CsHoS2 in R-3m | r2SCAN+rVV10 | Cs RMS displacement per axis at 298 K 0.123 Å | Ho RMS displacement per axis at 298 K 0.085 Å | S RMS displacement per axis at 298 K 0.091 Å
half-Heusler SnCoV | r2SCAN | V RMS displacement per axis at 298 K 0.070 Å | Co RMS displacement per axis at 298 K 0.069 Å | Sn RMS displacement per axis at 298 K 0.069 Å
SnCdSbAs in I2₁2₁2₁ | r2SCAN+rVV10 | Cd RMS displacement per axis at 298 K 0.148 Å | Sn RMS displacement per axis at 298 K 0.117 Å | Sb RMS displacement per axis at 298 K 0.121 Å | As RMS displacement per axis at 298 K 0.120 Å
Ruddlesden-Popper Fe₂Sr₃O₆ in I4/mmm | r2SCAN+U | Sr RMS displacement per axis at 298 K 0.078 Å | Fe RMS displacement per axis at 298 K 0.065 Å | O RMS displacement per axis at 298 K 0.091 Å
orthorhombic perovskite InPrO₃ | r2SCAN | Pr RMS displacement per axis at 298 K 0.074 Å | In RMS displacement per axis at 298 K 0.063 Å | O RMS displacement per axis at 298 K 0.088 Å
Gd₂GeCl₂ in P3̄m1 | r2SCAN+rVV10 | Gd RMS displacement per axis at 298 K 0.090 Å | Ge RMS displacement per axis at 298 K 0.086 Å | Cl RMS displacement per axis at 298 K 0.111 Å
Ti₅AlSb₂ (titanium aluminum antimonide) in I4/mcm | r2SCAN | Ti RMS displacement per axis at 298 K 0.075 Å | Al RMS displacement per axis at 298 K 0.072 Å | Sb RMS displacement per axis at 298 K 0.073 Å
Ag₂Sc₂TiS₆ (silver scandium titanium sulfide) in P3̄1m | r2SCAN | Ag RMS displacement per axis at 298 K 0.186 Å | Sc RMS displacement per axis at 298 K 0.093 Å | Ti RMS displacement per axis at 298 K 0.105 Å | S RMS displacement per axis at 298 K 0.092 Å
MnV₂O₆ (manganese vanadium oxide) in C2/c | r2SCAN+U | Mn RMS displacement per axis at 298 K 0.102 Å | V RMS displacement per axis at 298 K 0.105 Å | O RMS displacement per axis at 298 K 0.133 Å
Zr₄Al₃ intermetallic in P6/mmm | r2SCAN | Zr RMS displacement per axis at 298 K 0.066 Å | Al RMS displacement per axis at 298 K 0.075 Å
CaMg₂Au intermetallic in Cmcm | r2SCAN | Ca RMS displacement per axis at 298 K 0.114 Å | Mg RMS displacement per axis at 298 K 0.112 Å | Au RMS displacement per axis at 298 K 0.104 Å
CsTi₂Cl₇ (cesium titanium chloride) in P2₁/m | r2SCAN+U+rVV10 | Cs RMS displacement per axis at 298 K 0.166 Å | Ti RMS displacement per axis at 298 K 0.127 Å | Cl RMS displacement per axis at 298 K 0.149 Å